We ran r²SCAN on tetragonal AlPaO4 (space group I41/amd) and found that its cell volume per atom is 12.8 Å³/atom.
We ran r²SCAN on the (112) surface of LuPd2Si2 (space group I4/mmm) and found that its surface energy γ is 1.44 J/m².
When cubic Na2MgRuH6 (space group Fm-3m) is calculated with r²SCAN, the formation energy per atom is -0.31 eV/atom.
We ran r²SCAN on tetragonal SrCrO2 (space group I-42d) and found that its crystallographic density D_x is 5.04 g/cm^3 and its crystal binding energy relative to isolated atoms is 4.95 eV/atom.
We ran r²SCAN on rhombohedral LaReOs3As12 (space group R-3) and found that its formation energy per atom is -0.38 eV/atom.
When LiNi3C (space group Pm-3m) is calculated with PBE, the cell volume per atom is 10.6 Å³/atom.
When tetragonal HgZn(SeCN)4 (space group I-4) is calculated with r²SCAN, the formation energy per atom is 0.18 eV/atom.
When monoclinic Li4NiFe3O8 (space group P2/m) is calculated with r²SCAN, the net magnetic moment μ is 0.00 μ_B/atom.